Ge₂ZrTiO₆ [Pmm2, no. 25] by SevenNet-l3i5 (machine-learned potential) => lowest ω_opt(Γ) (< 0 if imaginary) -147.9 cm^-1